crystal & space group & method & remark & result \\
\hline
Ba6CeO8 & Fm-3m & r²SCAN shifted to the HSE06 gap & - & refractive index at long wavelengths 1.85; electronic permittivity 3.44; refractive index at 589 nm 1.89; Abbe number 33; onset of direct absorption at 1 per μm 4.57 eV; calculated onset above band gap 0.43 eV \\
LaZr$_{2}$Ag & No. 99 & r2SCAN meta-GGA & metallic, and in good metals electrons carry most of the heat & bulk over shear modulus 2.21; longitudinal sound speed 3.97 km/s; transverse sound speed 2.11 km/s; mean sound speed 2.36 km/s; Debye temperature 240 K; minimum lattice thermal conductivity 0.53 W/(m K) \\
Rb$_{2}$U$_{3}$NbO$_{12}$ & No. 12 & r²SCAN+U & - & electrons per atom (filled shells, Nb 4d) 2.4; band centre from the valence band top (filled shells, Nb 4d) -4.50 eV; electrons per atom (filled shells, O 2p) 4.6; band centre from the valence band top (filled shells, O 2p) -2.97 eV \\
Ta$_{2}$InC & No. 194 & r2SCAN meta-GGA & - & nearest neighbours (Ta–C) 2.18 Å; nearest neighbours (Ta–In) 3.02 Å \\
Co$_{5}$As$_{2}$ & No. 185 & r2SCAN meta-GGA & - & electrons per atom (filled shells, Co 3d) 7.9; band centre from the Fermi level (filled shells, Co 3d) -2.05 eV; electrons per atom (filled shells, As 4s) 1.6; band centre from the Fermi level (filled shells, As 4s) -12.86 eV; electrons per atom (filled shells, As 4p) 3.8; band centre from the Fermi level (filled shells, As 4p) -5.53 eV \\
RbBa2USe5 & Immm & r²SCAN+rVV10 & - & nearest neighbours (U–Se) 2.67 Å; nearest neighbours (Ba–Se) 3.20 Å; nearest neighbours (Rb–Se) 3.92 Å \\
Pd$_{6}$Au$_{2}$Bi & No. 12 & r2SCAN meta-GGA & - & absorption of a small sphere in water (400 to 700 nm) 17 μm²/μm³; absorption of a small sphere in water (700 to 1350 nm) 3.5 μm²/μm³ \\
In2USe3 & C2/m & r²SCAN+rVV10 & - & formation energy -0.9 eV/atom \\